First-principles data

IrAl6Si2 [P-62m] by r2SCAN => computed band gap 0.00 eV
LaIrSiN [P4/nmm], P substituting for N, 1 in 8 by LDA => density of states within about 0.4 eV of the Fermi level 0.307 states/eV per atom
Cd1 Hg2 Mg1 Te4 [R3m], Al_Cd center, 1/4 substitution by HSE06 => computed widest gap near the Fermi level 0.511 eV, computed gap between filled and empty levels 0.000 eV
Co1 Mg15 [P-6m2] by r2SCAN => lattice constant a 6.268 Å, lattice constant c 10.06 Å
Ba4 Ge4 Mg1 Zn3 [Imm2] by rev-vdW-DF2 (remark: doubtful: it includes the strain energy of another functional's geometry) => energy of mixing from BaZnGe and BaMgGe in the P63/mmc structure 11.13 meV/atom
C3 Si1 Ti1 W1(11-20) slab [P3m1], film thickness 9.5 Å by r2SCAN+SOC => work function 4.11 eV
WAs₂ [C2/m], Br-on-As substitution (6-fold site), substituted fraction x = 1/24 by LDA => density of states within about 0.4 eV of the Fermi level 0.470 states/eV per atom
Cd1 O8 Sn6 Zn1 [Pm], V_Sn⁰ center (site 2 of 6), 32-atom supercell by r2SCAN => density of states within about 0.4 eV of the Fermi level 0.093 states/eV per atom
Mo3 Se2 Te6 Ti1 [P3m1], P_Te center (site 1 of 6), 1/18 substitution by r2SCAN+rVV10 => density of states within about 0.4 eV of the Fermi level 0.317 states/eV per atom
Co1 Ni9 Zr2 [P4/mmm], V_Zr⁰ center, 48-atom cell, μi = μi(pure element) by r2SCAN => formation energy 3.62 eV
Cd3 Hg2 S1 Te4 [P1], In_Cd center (next to 4 Te), 1/9 substitution by rev-vdW-DF2 (remark: doubtful: it includes the strain energy of another functional's geometry) => substitution energy 0.53 eV
Bi1 Cu1 Yb1(10-10) slab [P6_3mc], film thickness 7.9 Å by HSE06 (remark: doubtful: it includes the strain energy of another functional's geometry) => surface energy 0.91 J/m²